compound & space group & theory & remark & result \\
\hline
Sc$_{4}$Cu$_{3}$Pd & Cmmm, no. 65 & r²SCAN & - & V/N 17.3 Å³ per atom \\
AlBiTe & Cmc2$_{1}$, no. 36 & vdW-DF2 & doubtful: it includes the strain energy of another functional's geometry & formation energy -0.21 eV/atom \\